formula	symmetry	system	functional	remark	result	measured
InCl	Fm-3m	-	DFT-PBEsol	-	ΔEf -0.76 eV per atom	InCl (P213): formation enthalpy = -186.3 kJ/mol (298 K)
MnNi2Pt	I-4m2	-	DFT-PBEsol	not the ground state	net magnetic moment μ 0.78 μB/atom	-
LuY	P-3m1	(2+2) SL	r2SCAN-L	-	N(E) within ~0.4 eV of EF 1.616 states/eV per atom	-
BaGeHg	P6_3/mmc	-	r2SCAN-L	-	N(E) within ~0.4 eV of EF 0.267 states/eV per atom	-
Ga2Mn2Se5	-	freestanding sheet, bilayer, parallel stacking, Se above subsurface Se	DFT (LDA)	-	net magnetic moment μ 1.05 μB/atom	-
Co8NiPd	Pmmm	(1+1) SL	MVS	-	net magnetic moment μ 1.56 μB/atom	-
tin diselenide (SnSe2)	I-42d	-	MVS	-	calculated VBM–CBM gap 2.44 eV	SnSe2 (CdI2 type (C6), P-3m1): band gap = 1.0 eV (indirect)
Ca2Cl6LiNa	R3	(2+2) SL	MACE-MPA-0 (machine-learned potential)	-	atomic volume 25.8 A^3/atom	-